HfPtSi (Pnma, No. 62), valence-band holes
functional: HSE06 with spin–orbit coupling
(S²σ/τ)_max at T = 300 K: 13 ×10¹⁰ W/(m K² s)
(S²σ/τ)_max at T = 600 K: 20 ×10¹⁰ W/(m K² s)
(S²σ/τ)_max at T = 900 K: 20 ×10¹⁰ W/(m K² s)

CuCd₂InS₄ (I4̄2m, No. 121), conduction electrons
functional: r2SCAN with spin–orbit coupling
remark: The undoped crystal's own electrons and holes change the coefficient by 10 μV/K or more up to 10¹⁸ per cm³ at 900 K, and the second set's often at heavier doping and lower temperature too. Those values hang on the gap, and on giving electrons and holes the same relaxation time. r2SCAN usually makes a gap too narrow. HSE06 gives these bands a gap of 1.47 eV
(S²σ/τ)_max at T = 300 K: 1.3 ×10¹⁰ W/(m K² s)
(S²σ/τ)_max at T = 600 K: 3.6 ×10¹⁰ W/(m K² s)
(S²σ/τ)_max at T = 900 K: 6.6 ×10¹⁰ W/(m K² s)

epsilon-bismuth sesquioxide (Pccn, No. 56), valence-band holes
functional: r2SCAN with spin–orbit coupling
(S²σ/τ)_max at T = 300 K: 6.3 ×10¹⁰ W/(m K² s)
(S²σ/τ)_max at T = 600 K: 15 ×10¹⁰ W/(m K² s)
(S²σ/τ)_max at T = 900 K: 20 ×10¹⁰ W/(m K² s)

SrAl₂Si₂ (P3̄m1, No. 164), conduction electrons
functional: HSE06 with spin–orbit coupling
highest power factor normalised by the relaxation time at 600 K with a Seebeck coefficient of magnitude no less than 100 microvolts per K: 35 ×10¹⁰ W/(m K² s)
highest power factor normalised by the relaxation time at 900 K with a Seebeck coefficient of magnitude no less than 100 microvolts per K: 64 ×10¹⁰ W/(m K² s)